| Formula | Symmetry | Case | Functional | Remark | Result |
|---|---|---|---|---|---|
| Y2AlGe3 | Pnma | r2SCAN structure, axes b < a < c | r²SCAN with spin–orbit coupling + Boltzmann transport with a constant relaxation time | the same calculation in r2SCAN missed its lab check on Hall coefficients for a constant mean free path; a component's sign depends on the scattering that is assumed; so anisotropic that a polycrystal's value can lie far from the mean | ordinary Hall effect (OHE) coefficient in a weak a-axis magnetic field at 295 K (negative for electrons) -4.59 ×10⁻¹⁰ m³/C; weak-field ordinary Hall coefficient at 295 K with the magnetic field along the b axis -0.922 ×10⁻¹⁰ m³/C; low-field ordinary R$_{H}$ (295 K, H ∥ c) 6.00 ×10⁻¹⁰ m³/C; orientation-averaged normal Hall coefficient at 295 K (low field, negative for n-type conduction) 0.164 ×10⁻¹⁰ m³/C |
| NbPSe | Immm | r2SCAN-optimized geometry with lattice parameters a < b < c | LAK + Boltzmann transport with a constant relaxation time | the same calculation in r2SCAN missed its lab check on Hall coefficients for a constant mean free path; a component's sign depends on the scattering that is assumed; so anisotropic that a polycrystal's value can lie far from the mean | ordinary Hall effect (OHE) coefficient in a weak a-axis magnetic field at 295 K (negative for electrons) 2.79 ×10⁻¹⁰ m³/C; weak-field ordinary Hall coefficient at 295 K with the magnetic field along the b axis -3.27 ×10⁻¹⁰ m³/C; low-field ordinary R$_{H}$ (295 K, H ∥ c) -3.16 ×10⁻¹⁰ m³/C; orientation-averaged normal Hall coefficient at 295 K (low field, negative for n-type conduction) -1.21 ×10⁻¹⁰ m³/C |
| Zr4CuP | P4/mcc | r2SCAN structure | r²SCAN with spin–orbit coupling + Boltzmann transport with a constant relaxation time | the same calculation in r2SCAN missed its lab check on Hall coefficients for a constant mean free path | ordinary Hall effect (OHE) coefficient in a weak a-axis magnetic field at 295 K (negative for electrons) 0.218 ×10⁻¹⁰ m³/C; low-field ordinary R$_{H}$ (295 K, H ∥ c) 1.31 ×10⁻¹⁰ m³/C; orientation-averaged normal Hall coefficient at 295 K (low field, negative for n-type conduction) 0.582 ×10⁻¹⁰ m³/C |
| CaRhIn$_{4}$ | Pmma | crystal structure from r²SCAN, cell edges b, c, a in order of increasing length | HSE06 + Boltzmann transport with a constant mean free path | the same calculation in r2SCAN missed its lab check | ordinary Hall effect (OHE) coefficient in a weak a-axis magnetic field at 295 K (negative for electrons) 7.03 ×10⁻¹⁰ m³/C; weak-field ordinary Hall coefficient at 295 K with the magnetic field along the b axis 3.57 ×10⁻¹⁰ m³/C; low-field ordinary R$_{H}$ (295 K, H ∥ c) 9.75 ×10⁻¹⁰ m³/C; orientation-averaged normal Hall coefficient at 295 K (low field, negative for n-type conduction) 6.78 ×10⁻¹⁰ m³/C |
| PdTl$_{2}$ | I4/mcm | relaxed using the r2SCAN functional | LAK + Boltzmann transport with a constant relaxation time | the same calculation in r2SCAN missed its lab check on Hall coefficients for a constant mean free path; the mean Hall coefficient's sign depends on the scattering that is assumed | ordinary Hall effect (OHE) coefficient in a weak a-axis magnetic field at 295 K (negative for electrons) 0.246 ×10⁻¹⁰ m³/C; low-field ordinary R$_{H}$ (295 K, H ∥ c) -0.921 ×10⁻¹⁰ m³/C; orientation-averaged normal Hall coefficient at 295 K (low field, negative for n-type conduction) -0.143 ×10⁻¹⁰ m³/C |
| L12 TiPd$_{3}$ | Pm$\bar{3}$m | relaxed using the r2SCAN functional | PBEsol + Boltzmann transport with a constant relaxation time | the same calculation in r2SCAN missed its lab check on Hall coefficients for a constant mean free path; the mean Hall coefficient's sign depends on the scattering that is assumed | ordinary low-field Hall coefficient R$_{H}$ at 295 K (negative for electrons) 14.6 ×10⁻¹⁰ m³/C |
| Re$_{2}$N | P6$_{3}$/mmc | relaxed using the r2SCAN functional | PBEsol + Boltzmann transport with a constant mean free path | the same calculation in r2SCAN missed its lab check | ordinary Hall effect (OHE) coefficient in a weak a-axis magnetic field at 295 K (negative for electrons) -0.049 ×10⁻¹⁰ m³/C; low-field ordinary R$_{H}$ (295 K, H ∥ c) -2.03 ×10⁻¹⁰ m³/C; orientation-averaged normal Hall coefficient at 295 K (low field, negative for n-type conduction) -0.710 ×10⁻¹⁰ m³/C |
| Ca$_{4}$Pd$_{4}$Si$_{3}$ | C2/c | crystal structure from r²SCAN, cell edges b, c, a in order of increasing length | HSE06 + Boltzmann transport with a constant mean free path | the same calculation in r2SCAN missed its lab check | orientation-averaged normal Hall coefficient at 295 K (low field, negative for n-type conduction) 3.52 ×10⁻¹⁰ m³/C |
| BaCu$_{8}$P$_{4}$ | I4/m | relaxed using the r2SCAN functional | PBEsol + Boltzmann transport with a constant mean free path | the same calculation in r2SCAN missed its lab check; so anisotropic that a polycrystal's value can lie far from the mean | ordinary Hall effect (OHE) coefficient in a weak a-axis magnetic field at 295 K (negative for electrons) 4.08 ×10⁻¹⁰ m³/C; low-field ordinary R$_{H}$ (295 K, H ∥ c) 1.47 ×10⁻¹⁰ m³/C; orientation-averaged normal Hall coefficient at 295 K (low field, negative for n-type conduction) 3.21 ×10⁻¹⁰ m³/C |
| Sc3PbC | Pm-3m | r2SCAN structure | PBEsol + Boltzmann transport with a constant mean free path | the same calculation in r2SCAN missed its lab check | ordinary low-field Hall coefficient R$_{H}$ at 295 K (negative for electrons) -4.30 ×10⁻¹⁰ m³/C |
| hafnium silicon telluride (HfSiTe) | P4/nmm | relaxed using the r2SCAN functional | HSE06 + Boltzmann transport with a constant relaxation time | the same calculation in r2SCAN missed its lab check on Hall coefficients for a constant mean free path; without dispersion, so weakly bound layers or chains may lie too far apart; so anisotropic that a polycrystal's value can lie far from the mean | ordinary Hall effect (OHE) coefficient in a weak a-axis magnetic field at 295 K (negative for electrons) -0.952 ×10⁻¹⁰ m³/C; low-field ordinary R$_{H}$ (295 K, H ∥ c) 0.957 ×10⁻¹⁰ m³/C; orientation-averaged normal Hall coefficient at 295 K (low field, negative for n-type conduction) -0.316 ×10⁻¹⁰ m³/C |
| Nb$_{5}$Ga$_{13}$ | Cmmm | crystal structure from r2SCAN, cell edges c, a, b in order of increasing length | HSE06 + Boltzmann transport with a constant mean free path | the same calculation in r2SCAN missed its lab check; so anisotropic that a polycrystal's value can lie far from the mean | ordinary Hall effect (OHE) coefficient in a weak a-axis magnetic field at 295 K (negative for electrons) 7.72 ×10⁻¹⁰ m³/C; weak-field ordinary Hall coefficient at 295 K with the magnetic field along the b axis 8.42 ×10⁻¹⁰ m³/C; low-field ordinary R$_{H}$ (295 K, H ∥ c) 7.87 ×10⁻¹⁰ m³/C; orientation-averaged normal Hall coefficient at 295 K (low field, negative for n-type conduction) 8.00 ×10⁻¹⁰ m³/C |
| LiTi$_{3}$S$_{6}$ | P$\bar{3}$m1 | relaxed using the r2SCAN functional | r²SCAN + Boltzmann transport with a constant relaxation time | this method missed its lab check on Hall coefficients for a constant mean free path; without dispersion, so weakly bound layers or chains may lie too far apart; so anisotropic that a polycrystal's value can lie far from the mean; numerically unsure, as it hardly conducts in one direction | ordinary Hall effect (OHE) coefficient in a weak a-axis magnetic field at 295 K (negative for electrons) -12.2 ×10⁻¹⁰ m³/C; low-field ordinary R$_{H}$ (295 K, H ∥ c) -5.65 ×10⁻¹⁰ m³/C; orientation-averaged normal Hall coefficient at 295 K (low field, negative for n-type conduction) -10.0 ×10⁻¹⁰ m³/C |
| Cs$_{7}$O | P$\bar{6}$m2 | relaxed using the r2SCAN functional | r²SCAN + Boltzmann transport with a constant relaxation time | this method missed its lab check on Hall coefficients for a constant mean free path | ordinary Hall effect (OHE) coefficient in a weak a-axis magnetic field at 295 K (negative for electrons) -19.8 ×10⁻¹⁰ m³/C; low-field ordinary R$_{H}$ (295 K, H ∥ c) -9.89 ×10⁻¹⁰ m³/C; orientation-averaged normal Hall coefficient at 295 K (low field, negative for n-type conduction) -16.5 ×10⁻¹⁰ m³/C |
| NbNi3 | Pmmn | r2SCAN structure, axes a < c < b | HSE06 + Boltzmann transport with a constant mean free path | the same calculation in r2SCAN missed its lab check; a component's sign depends on the scattering that is assumed; so anisotropic that a polycrystal's value can lie far from the mean | ordinary Hall effect (OHE) coefficient in a weak a-axis magnetic field at 295 K (negative for electrons) 2.42 ×10⁻¹⁰ m³/C; weak-field ordinary Hall coefficient at 295 K with the magnetic field along the b axis 3.13 ×10⁻¹⁰ m³/C; low-field ordinary R$_{H}$ (295 K, H ∥ c) -0.031 ×10⁻¹⁰ m³/C; orientation-averaged normal Hall coefficient at 295 K (low field, negative for n-type conduction) 1.84 ×10⁻¹⁰ m³/C |
| Ta$_{2}$Se$_{3}$ | P2$_{1}$/m | crystal structure from r2SCAN, cell edges b, a, c in order of increasing length | r²SCAN + Boltzmann transport with a constant mean free path | this method missed its lab check; a component's sign depends on the scattering that is assumed; the bands' parts of the mean Hall coefficient nearly cancel, so unequal scattering could change even its sign; so anisotropic that a polycrystal's value can lie far from the mean | orientation-averaged normal Hall coefficient at 295 K (low field, negative for n-type conduction) 3.62 ×10⁻¹⁰ m³/C |
| CaPdIn$_{2}$ | Cmcm | r2SCAN-optimized geometry with lattice parameters a < c < b | PBEsol + Boltzmann transport with a constant relaxation time | the same calculation in r2SCAN missed its lab check on Hall coefficients for a constant mean free path; a component's sign depends on the scattering that is assumed | ordinary Hall effect (OHE) coefficient in a weak a-axis magnetic field at 295 K (negative for electrons) -0.631 ×10⁻¹⁰ m³/C; weak-field ordinary Hall coefficient at 295 K with the magnetic field along the b axis 2.96 ×10⁻¹⁰ m³/C; low-field ordinary R$_{H}$ (295 K, H ∥ c) 1.20 ×10⁻¹⁰ m³/C; orientation-averaged normal Hall coefficient at 295 K (low field, negative for n-type conduction) 1.17 ×10⁻¹⁰ m³/C |
| lutetium nickel borocarbide (LuNi$_{2}$B$_{2}$C) | I4/mmm | relaxed using the r2SCAN functional | HSE06 + Boltzmann transport with a constant mean free path | the same calculation in r2SCAN missed its lab check | ordinary Hall effect (OHE) coefficient in a weak a-axis magnetic field at 295 K (negative for electrons) -2.63 ×10⁻¹⁰ m³/C; low-field ordinary R$_{H}$ (295 K, H ∥ c) -2.88 ×10⁻¹⁰ m³/C; orientation-averaged normal Hall coefficient at 295 K (low field, negative for n-type conduction) -2.72 ×10⁻¹⁰ m³/C |
| B2 YMg | - | relaxed using the r2SCAN functional | PBEsol + Boltzmann transport with a constant relaxation time | the same calculation in r2SCAN missed its lab check on Hall coefficients for a constant mean free path; the mean Hall coefficient's sign depends on the scattering that is assumed | ordinary low-field Hall coefficient R$_{H}$ at 295 K (negative for electrons) 0.205 ×10⁻¹⁰ m³/C |
| NbNiGe | Pnma | crystal structure from r2SCAN, cell edges b, a, c in order of increasing length | PBEsol + Boltzmann transport with a constant mean free path | the same calculation in r2SCAN missed its lab check; so anisotropic that a polycrystal's value can lie far from the mean | ordinary Hall effect (OHE) coefficient in a weak a-axis magnetic field at 295 K (negative for electrons) 1.10 ×10⁻¹⁰ m³/C; weak-field ordinary Hall coefficient at 295 K with the magnetic field along the b axis 1.25 ×10⁻¹⁰ m³/C; low-field ordinary R$_{H}$ (295 K, H ∥ c) -2.11 ×10⁻¹⁰ m³/C; orientation-averaged normal Hall coefficient at 295 K (low field, negative for n-type conduction) 0.081 ×10⁻¹⁰ m³/C |
| ZrRu3C | Pm-3m | - | r²SCAN + Boltzmann transport with electron-phonon scattering | this method missed its lab check on Hall coefficients for a constant mean free path | ordinary low-field Hall coefficient R$_{H}$ at 295 K (negative for electrons) 11.2 ×10⁻¹⁰ m³/C; phonon-limited Hall mobility μ$_{H}$ at 295 K 98 cm²/Vs |
| AgAuTe$_{4}$ | P2/c | crystal structure from r2SCAN, cell edges b, a, c in order of increasing length | LAK + Boltzmann transport with a constant relaxation time | the same calculation in r2SCAN missed its lab check on Hall coefficients for a constant mean free path; without dispersion, so weakly bound layers or chains may lie too far apart; its Fermi surface is small, so slight doping could change this greatly; it has a gap, or nearly one, in some functional, so may be no metal; so anisotropic that a polycrystal's value can lie far from the mean | orientation-averaged normal Hall coefficient at 295 K (low field, negative for n-type conduction) -335 ×10⁻¹⁰ m³/C |
| Hf2CuGe4 | Cmcm | r2SCAN structure, axes c < a < b | HSE06 + Boltzmann transport with a constant mean free path | the same calculation in r2SCAN missed its lab check; a component's sign depends on the scattering that is assumed; so anisotropic that a polycrystal's value can lie far from the mean | ordinary Hall effect (OHE) coefficient in a weak a-axis magnetic field at 295 K (negative for electrons) 11.4 ×10⁻¹⁰ m³/C; weak-field ordinary Hall coefficient at 295 K with the magnetic field along the b axis 2.35 ×10⁻¹⁰ m³/C; low-field ordinary R$_{H}$ (295 K, H ∥ c) 10.9 ×10⁻¹⁰ m³/C; orientation-averaged normal Hall coefficient at 295 K (low field, negative for n-type conduction) 8.22 ×10⁻¹⁰ m³/C |
| BiPtSe | P213 | r2SCAN structure | HSE06 + Boltzmann transport with a constant relaxation time | the same calculation in r2SCAN missed its lab check on Hall coefficients for a constant mean free path; the mean Hall coefficient's sign depends on the scattering that is assumed | ordinary low-field Hall coefficient R$_{H}$ at 295 K (negative for electrons) -5.49 ×10⁻¹⁰ m³/C |
| Ru2NbAl | Fm-3m | r2SCAN structure | PBEsol + Boltzmann transport with a constant relaxation time | the same calculation in r2SCAN missed its lab check on Hall coefficients for a constant mean free path; it has a gap, or nearly one, in some functional, so may be no metal | ordinary low-field Hall coefficient R$_{H}$ at 295 K (negative for electrons) -19.0 ×10⁻¹⁰ m³/C |
| BaZnPb | P6$_{3}$/mmc | relaxed using the r2SCAN functional | PBEsol + Boltzmann transport with a constant relaxation time | the same calculation in r2SCAN missed its lab check on Hall coefficients for a constant mean free path; a component's sign depends on the scattering that is assumed; so anisotropic that a polycrystal's value can lie far from the mean | ordinary Hall effect (OHE) coefficient in a weak a-axis magnetic field at 295 K (negative for electrons) -11.1 ×10⁻¹⁰ m³/C; low-field ordinary R$_{H}$ (295 K, H ∥ c) -152 ×10⁻¹⁰ m³/C; orientation-averaged normal Hall coefficient at 295 K (low field, negative for n-type conduction) -57.9 ×10⁻¹⁰ m³/C |
| ZrNiSi | Pnma | crystal structure from r2SCAN, cell edges b, a, c in order of increasing length | HSE06 + Boltzmann transport with a constant mean free path | the same calculation in r2SCAN missed its lab check | ordinary Hall effect (OHE) coefficient in a weak a-axis magnetic field at 295 K (negative for electrons) -192 ×10⁻¹⁰ m³/C; weak-field ordinary Hall coefficient at 295 K with the magnetic field along the b axis 49.3 ×10⁻¹⁰ m³/C; low-field ordinary R$_{H}$ (295 K, H ∥ c) 83.8 ×10⁻¹⁰ m³/C; orientation-averaged normal Hall coefficient at 295 K (low field, negative for n-type conduction) -19.6 ×10⁻¹⁰ m³/C |
| Sc$_{3}$Cu$_{4}$Ge$_{4}$ | Immm | r2SCAN-optimized geometry with lattice parameters a < b < c | LAK + Boltzmann transport with a constant relaxation time | the same calculation in r2SCAN missed its lab check on Hall coefficients for a constant mean free path; a component's sign depends on the scattering that is assumed; so anisotropic that a polycrystal's value can lie far from the mean | ordinary Hall effect (OHE) coefficient in a weak a-axis magnetic field at 295 K (negative for electrons) 6.59 ×10⁻¹⁰ m³/C; weak-field ordinary Hall coefficient at 295 K with the magnetic field along the b axis -1.68 ×10⁻¹⁰ m³/C; low-field ordinary R$_{H}$ (295 K, H ∥ c) 10.5 ×10⁻¹⁰ m³/C; orientation-averaged normal Hall coefficient at 295 K (low field, negative for n-type conduction) 5.13 ×10⁻¹⁰ m³/C |
| CaSn3 | Pm-3m | r2SCAN structure | PBEsol + Boltzmann transport with a constant relaxation time | the same calculation in r2SCAN missed its lab check on Hall coefficients for a constant mean free path; the lattice has imaginary phonons at 295 K in one or more functionals | ordinary low-field Hall coefficient R$_{H}$ at 295 K (negative for electrons) 3.33 ×10⁻¹⁰ m³/C |
| CaAu2Ge2 | I4/mmm | r2SCAN structure | HSE06 + Boltzmann transport with a constant mean free path | the same calculation in r2SCAN missed its lab check | ordinary Hall effect (OHE) coefficient in a weak a-axis magnetic field at 295 K (negative for electrons) 1.47 ×10⁻¹⁰ m³/C; low-field ordinary R$_{H}$ (295 K, H ∥ c) -0.633 ×10⁻¹⁰ m³/C; orientation-averaged normal Hall coefficient at 295 K (low field, negative for n-type conduction) 0.772 ×10⁻¹⁰ m³/C |
| HfRhSn | P-62c | r2SCAN structure | LAK + Boltzmann transport with a constant relaxation time | the same calculation in r2SCAN missed its lab check on Hall coefficients for a constant mean free path; so anisotropic that a polycrystal's value can lie far from the mean | ordinary Hall effect (OHE) coefficient in a weak a-axis magnetic field at 295 K (negative for electrons) -6.90 ×10⁻¹⁰ m³/C; low-field ordinary R$_{H}$ (295 K, H ∥ c) -14.8 ×10⁻¹⁰ m³/C; orientation-averaged normal Hall coefficient at 295 K (low field, negative for n-type conduction) -9.55 ×10⁻¹⁰ m³/C |
| SrHg$_{2}$Sn$_{2}$ | C2/m | crystal structure from r²SCAN, cell edges b, c, a in order of increasing length | r²SCAN + Boltzmann transport with a constant mean free path | this method missed its lab check; a component's sign depends on the scattering that is assumed; the bands' parts of the mean Hall coefficient nearly cancel, so unequal scattering could change even its sign | orientation-averaged normal Hall coefficient at 295 K (low field, negative for n-type conduction) -2.67 ×10⁻¹⁰ m³/C |